Simulation summary

| formula | case | theory | remark | result |
|---|---|---|---|---|
| am-HfO₂ with a surface OH concentration of 6.7 per nm² | surface Hf atom (bonded to 6 O, and to O of the adsorbate; 3.2 Å below the adsorbate-free surface's top heavy atom) beside intact adsorbed acetylacetone (enol), adsorbate coverage of 0.84 per nm² | PBEsol ΔSCF on r2SCAN+rVV10 geometries | its lab check passed, but had no case like this; one small patch, and a learned potential made the glass; less sure for a transition metal in a compound | Hf 4f7/2 core-level shift with respect to the substrate line 0.30 eV |
| SiO₂(101) (α-cristobalite, single SiOH: 4.9 nm⁻²) | Hf atom (in Cl2HHfO2; bonded to 2 O and 2 Cl, and to 2 O of the surface) of the adsorbed product of the step O-HfCl3* + H2O2 → O-HfCl2(OOH)* + HCl (earlier: HfCl4 binds at O-H and loses Cl as HCl), adsorbate coverage of 0.61 per nm² | PBEsol ΔSCF on r2SCAN+rVV10 geometries | not checked against measurements; the product may have lower forms; less sure for a transition metal in a compound | Hf 4f7/2 core-level shift with respect to Hf bound to 4 Cl atoms in gaseous HfCl₄ -1.10 eV |